Q: What does PBEsol give for In$_6$P$_5$As in Cm, #8?
A: The smallest first-neighbour distance of arsenic is 2.609 Å and the longest As bond length in the first coordination shell is 2.614 Å.

Q: What does r²SCAN give for In5P3As2 in Cm?
A: The smallest first-neighbour distance of arsenic is 2.627 Å and the longest As bond length in the first coordination shell is 2.639 Å.